## Dy2NiAs2 [P63/mmc]
DFT-HSE06 results
undoped electrical conductivity over relaxation time at 300 K: 84 ×10¹⁸ per Ω m s
undoped electrical conductivity over relaxation time at 600 K: 88 ×10¹⁸ per Ω m s
undoped electrical conductivity over relaxation time at 900 K: 92 ×10¹⁸ per Ω m s

## ZrAl3-type Pd3In [I4/mmm]
DFT-r2SCAN results
root-mean-square displacement of Pd along one axis at 0 K: 0.037 angstrom
root-mean-square displacement of In along one axis at 0 K: 0.036 angstrom

## SrAl2TeO6 [No. 15], at 600 K
DFT-r2SCAN results
median mean free path (MFP) of heat-conducting phonons: 16 nm
median velocity of the phonons responsible for heat conduction: 2.9 km/s
median τ_ph (heat carriers): 5.5 ps

## Y2ScCrS6 [No. 14]
r²SCAN and PBEsol+U results
static relative permittivity: 20.5

## CaMgIn4S8 [No. 160], at 300 K
DFT-r2SCAN results
lattice thermal conductivity: 1.9 W/mK
lattice thermal conductivity without isotope scattering: 1.9 W/mK
lattice thermal conductivity κ_L for 100 nm grains: 1.3 W/mK
lattice thermal diffusivity: 1.2 mm²/s
volumetric specific heat at constant volume: 1.61 MJ/(m³ K)
heat-capacity-weighted anharmonic phonon linewidth as a percentage of frequency: 3.6

## BCBF [No. 8], holes
HSE06 with spin–orbit coupling results
thermoelectric power (TEP) at 300 K with doping of 1e+18 per cubic centimetre: 662 uV/K
thermoelectric power (TEP) at 300 K with doping of 1e+19 per cubic centimetre: 464 uV/K
thermoelectric power (TEP) at 300 K with doping of 1e+20 per cubic centimetre: 269 uV/K
thermoelectric power (TEP) at 300 K with doping of 1e+21 per cubic centimetre: 89 uV/K

## CaGa2O4 [Ama2], holes
HSE06 with spin–orbit coupling results
thermoelectric power (TEP) at 600 K with doping of 1e+18 per cubic centimetre: 646 uV/K
thermoelectric power (TEP) at 600 K with doping of 1e+19 per cubic centimetre: 448 uV/K
thermoelectric power (TEP) at 600 K with doping of 1e+20 per cubic centimetre: 255 uV/K
thermoelectric power (TEP) at 600 K with doping of 1e+21 per cubic centimetre: 97 uV/K

## Pt2SeS [P-4m2], electrons
r²SCAN with spin–orbit coupling results
remark: The undoped crystal's own electrons and holes change the coefficient by 10 μV/K or more up to 10¹⁹ per cm³ at 600 K and up to 10¹⁹ at 900 K, and the second set's often at heavier doping and lower temperature too. Those values hang on the gap, and on giving electrons and holes the same relaxation time. r2SCAN usually makes a gap too narrow. HSE06 gives these bands a gap of 1.38 eV
peak relaxation-time-normalized power factor at 300 K with S at least 100 μV K⁻¹ in absolute value: 4.4 ×10¹⁰ W/(m K² s)
peak relaxation-time-normalized power factor at 600 K with S at least 100 μV K⁻¹ in absolute value: 24 ×10¹⁰ W/(m K² s)

## magnesium sulfide [No. 216], electrons
r²SCAN with spin–orbit coupling results
thermoelectric power (TEP) at 300 K with doping of 1e+18 per cubic centimetre: -333 uV/K
thermoelectric power (TEP) at 300 K with doping of 1e+19 per cubic centimetre: -154 uV/K
thermoelectric power (TEP) at 300 K with doping of 1e+20 per cubic centimetre: -88 uV/K
thermoelectric power (TEP) at 300 K with doping of 1e+21 per cubic centimetre: -31 uV/K

## α-YSF [P4/nmm], at 300 K
DFT-r2SCAN results
wavenumber below which modes carry 50% of the heat in a polycrystal with 100 nm grains: 110 1/cm
wavenumber below which modes carry 90% of the heat in a polycrystal with 100 nm grains: 253 1/cm

## Sr2Zn2Sb2O [No. 194]
DFT-r2SCAN results
root-mean-square displacement of Sr along one axis at 0 K: 0.045 angstrom
root-mean-square displacement of Zn along one axis at 0 K: 0.046 angstrom
root-mean-square displacement of Sb along one axis at 0 K: 0.038 angstrom
root-mean-square displacement of O along one axis at 0 K: 0.063 angstrom

## FrY3F10 [No. 225]
DFT-r2SCAN results
F_vib(50 K): 45 meV atom⁻¹
F_vib(100 K): 43 meV atom⁻¹
F_vib(200 K): 30 meV atom⁻¹
F_vib(298 K): 8 meV atom⁻¹
F_vib(600 K): -100 meV atom⁻¹
F_vib(1000 K): -301 meV atom⁻¹

## NaCl-type terbium nitride
DFT-HSE06 results
Seebeck coefficient S of the undoped material at 600 K: -260 uV/K
Seebeck coefficient S of the undoped material at 900 K: -177 uV/K

## tellurium trioxide [No. 182]
DFT-r2SCAN results
ω_LO,max: 832 1/cm

## beta-Al2TiO5 [Cmcm], at 300 K
DFT-r2SCAN results
cubic anharmonic force as a percentage of the harmonic force at classical thermal displacements: 12
4ph percentage of the scattering rate of heat-carrying modes: 8
percentage contribution of tunneling to thermal conductivity: 7

## dysprosium niobate [No. 88]
DFT-r2SCAN results
remark: without LO-TO splitting
highest phonon wavenumber at q = 0 (without LO–TO splitting): 803 1/cm